Calculated properties

Task: estimate the r2SCAN+rVV10 result for the (010) face of alpha-GaO2H in Pnma, #62 (against: InP).
Answer: semilocal IP 7.91 eV and depth of the conduction band minimum below the vacuum level in semilocal DFT 3.85 eV

Q: What does r2SCAN give for In8Zn4Se15S in R3m, #160?
A: The hydrogenic donor binding energy is 4.9 meV, the effective donor Bohr radius a_D is 97.9 angstrom and the total (electronic + ionic) dielectric constant ε_0 for screening of a point charge is 15.0.

Q: What does the study of a defect (r2SCAN+rVV10, against HSE06's band edges) give for Se on the Br site in LaTeBr in Pnma, #62?
A: The E_f(defect) at E_F = (E_V + E_C)/2 for the most favorable chemical potentials is 0.37 eV.

Task: estimate the a search for hops corrected in HSE06 (with a learned potential, which alone relaxed some or all structures) result for Cr2Ni8O11 in P-1, #2.
Answer: HSE06 diffusion barrier for interstitial copper along the most favourable path 4.70 eV